Calculated properties

Ca$_3$Pd$_2$In$_2$ (space group Pbcm, #57) by DFT (r2SCAN) => average Ca Bader charge 1.36 e, average Pd Bader charge -1.34 e, average In Bader charge -0.70 e
MgBeTe2 (space group P-4m2) by r2SCAN+rVV10 => average Mg Bader charge 1.60 e, average Be Bader charge 1.55 e, average Te Bader charge -1.57 e
CuAuAl$_2$Te$_4$ (space group Pmn2$_1$, #31) by r2SCAN+rVV10 => average Cu Bader charge 0.22 e, average Au Bader charge -0.25 e, average Al Bader charge 1.97 e, average Te Bader charge -0.98 e
C$_{24}$H$_{36}$F$_3$NO$_2$ (space group P1, #1) by r2SCAN+rVV10 => average C Bader charge 0.18 e, average H Bader charge 0.03 e, average O Bader charge -1.12 e, average N Bader charge -1.06 e, average F Bader charge -0.69 e
C$_{13}$H$_8$AgF$_3$N$_4$O$_3$S$_2$ (space group P-1, #2) by r2SCAN+rVV10 => average F Bader charge -0.68 e
TlHgVO$_5$ (space group C2/c, #15) by DFT (r2SCAN) => average Tl Bader charge 1.76 e, average Hg Bader charge 1.14 e, average V Bader charge 2.25 e, average O Bader charge -1.03 e
Ba2Pt2Sn (space group Immm) by DFT (r2SCAN) => average Ba Bader charge 1.22 e, average Pt Bader charge -1.11 e, average Sn Bader charge -0.21 e
K5TcO4Cl2 (space group Amm2) by DFT (r2SCAN) => average K Bader charge 0.85 e, average Tc Bader charge 2.09 e, average O Bader charge -1.16 e, average Cl Bader charge -0.84 e
La$_5$Pt$_2$In (space group I4/mcm, #140) by DFT (r2SCAN) => average La Bader charge 1.17 e, average Pt Bader charge -1.98 e, average In Bader charge -1.89 e
VNi$_{12}$Zn$_3$ (space group P4/mmm, #123) by DFT (r2SCAN) => average V Bader charge 1.17 e, average Ni Bader charge -0.18 e, average Zn Bader charge 0.31 e
Ti$_5$GeSb$_3$ (space group P6$_3$/mcm, #193) by DFT (r2SCAN) => average Ti Bader charge 1.12 e, average Ge Bader charge -1.20 e, average Sb Bader charge -1.46 e
La$_3$Pt$_4$As$_2$ (space group C2/m, #12) by DFT (r2SCAN) => average La Bader charge 1.72 e, average Pt Bader charge -0.99 e, average As Bader charge -0.60 e
VSn$_2$ (space group I4/mcm, #140) by DFT (r2SCAN) => average V Bader charge 0.63 e, average Sn Bader charge -0.32 e
Na6AuBr8 (space group I4/mmm) by r2SCAN+rVV10 => average Na Bader charge 0.87 e, average Au Bader charge 0.48 e, average Br Bader charge -0.71 e
CoFeCrO$_4$ (space group Imma, #74) by r2SCAN+U => average Co Bader charge 1.40 e, average Fe Bader charge 1.80 e, average Cr Bader charge 1.88 e, average O Bader charge -1.27 e
Y2CoIrGa4 (space group Amm2) by DFT (r2SCAN) => average Y Bader charge 1.68 e, average Co Bader charge -0.75 e, average Ir Bader charge -1.71 e, average Ga Bader charge -0.23 e